{"formula": "reaction NiCp(NO)* → Ni(Cp)* + NO* on Ni(111)", "xc": "harmonic transition-state theory on rev-vdW-DF2", "remark": "this method missed its lab check on barriers", "200 °C forward rate constant, log10(k/s⁻¹)": 8.9, "300 °C forward rate constant, log10(k/s⁻¹)": 9.7, "400 °C forward rate constant, log10(k/s⁻¹)": 10.3, "log10 of the reverse rate coefficient in s⁻¹ per surface site at 300 °C, for unit coverages of the reacting species": 6.8, "log₁₀ of the surface reaction probability per collision from the gas phase at 300 °C": 0.0}
{"formula": "a-In-Zn-O (cation ratio In:Zn = 1:3)", "case": "Zn atom (bonded to 4 O; 3.99 Å from the defect) (the higher in shift of 2 such) at an O vacancy holding one H (charge -1; as H on metal; the missing O was bonded to 1 In and 3 Zn; nearest metals Zn at 1.5 Å, Zn at 1.7 Å, Zn at 1.8 Å, Zn at 2.6 Å and Zn at 2.9 Å)", "xc": "r2SCAN meta-GGA", "remark": "not checked against measurements; a learned potential made the glass; metals trap two of the electrons, and in HSE06 such forms are almost never as stable as charge +1; without the cell's charged background, about 0.2 eV higher per unit of positive charge; with the core hole its sign may differ", "initial-state zinc 1s core-electron binding energy minus its mean value in the film without defects [eV]": -0.11, "initial-state ΔBE(Zn 1s) vs. the same atom without the defect [eV]": 0.01}
{"formula": "monoclinic hafnium oxide", "case": "titanium–nitrogen complex (Ti_Hf–N_O), charge +3, at a 3-fold site of O, C1 symmetry, local vibrational mode: the only one", "xc": "r2SCAN meta-GGA", "remark": "its lab check passed, but had no case like this; the structure may be metastable in r2SCAN", "harmonic wavenumber shift Δν for ¹⁵N-for-¹⁴N substitution at the defect's nitrogen atom [1/cm]": -17.3}
{"formula": "reaction of [Zr(OH)4(H2O)2] with C2H4O3 in water to give [Zr(C2H2O3)(OH)2(H2O)3] and H2O", "case": "ligand, in any protonation state: glycolate", "xc": "ωB97M-V/SMD//B3LYP-D4 with 12 explicit outer waters plus a DLPNO-CCSD(T) correction found without them", "remark": "not checked against measurements, and ωB97M-V/SMD's mean absolute error on binding constants is 1.8 log units", "logarithmic equilibrium constant log K at 25 °C": 10.9}
{"formula": "O-site N dopant in amorphous InGaZnO (In/Ga/Zn = 1/1/2)", "case": "at an O site originally bonded to Ga at 1.92 Å, Zn at 1.94 Å, Zn at 2.03 Å, In at 2.20 Å", "xc": "HSE06 hybrid DFT", "remark": "a learned potential made the glass; not checked against measurements, and a related check on crystals missed; a single hole may be bound too weakly; one site in one model", "(+1/0) level's depth below the conduction band minimum [eV]": 0.94, "(0/−1) level's depth below the conduction band minimum [eV]": 1.08, "(+1/0) level relative to the valence band maximum [eV]": 1.53, "(0/−1) level relative to the valence band maximum [eV]": 1.39}
{"formula": "amorphous oxide with a metal composition of In:Ga:Zn = 5:1:6", "case": "In atom (neighbours O at 2.01, 2.04, 2.12 and 2.31 Å; nearest metal Zn at 3.07 Å; 2.22 Å from the defect) at an O vacancy (charge +2; the missing O was bonded to 2 In and 1 Ga; nearest metals In at 2.2 Å, Ga at 2.5 Å, Zn at 3.2 Å, Zn at 3.3 Å and In at 3.3 Å)", "xc": "r2SCAN meta-GGA", "remark": "such values missed their lab check, which had only other elements; a learned potential made the glass; includes a lasting rearrangement of the glass", "C_Q (e²qQ/h) of ¹¹⁵In [MHz]": 492, "η (EFG)": 0.69}
{"formula": "Cl⁻ + YFCl dissociation channel of isolated YFCl2⁻", "xc": "ωB97M-V//ωB97X-D3(BJ)", "remark": "not checked against measurements", "fragmentation energy at 0 K [eV]": 3.01}
{"formula": "low-k OSG Si-C hydrolysis (aqueous, ethylenediamine-assisted, cluster model Si(OSiH3)3-CH3)", "case": "3 further explicit waters, etchant at 1 mol/L, associative path", "xc": "ωB97M-V/SMD//B3LYP-D4", "remark": "this method missed its lab check", "gas-phase electronic energy term in the Gibbs free energy barrier ΔG‡ at 25 °C [kJ mol⁻¹]": 89.4, "implicit solvation contribution to the free energy barrier at 25 °C [kJ mol⁻¹]": 2.2, "zero-point vibrational energy (ZPVE) contribution to the Gibbs energy of activation at 25 °C [kJ mol⁻¹]": 3.7, "ΔH‡_thermal (25 °C, excl. ZPE) [kJ mol⁻¹]": -1.6, "−TΔ‡S (25 °C) [kJ mol⁻¹]": 60.9}